Within MS-PBEl, trigonal Sc3Ru2Ir (P-3m1) (remark: doubtful: it includes the strain energy of another functional's geometry) is found to have a ΔEf of -0.68 eV/atom.
Within PBEsol, VPt7 (I4/mmm) is found to have a ΔEf of -0.27 eV/atom.
Within mBEEF, monoclinic Ni3AlAg2Cu9 (Cm) (remark: doubtful: it includes the strain energy of another functional's geometry) is found to have a ΔEf of 0.02 eV/atom.
monoclinic MnCo2Ni12 (C2/m) was studied in r2SCAN, where its ΔEf equals -0.02 eV/atom.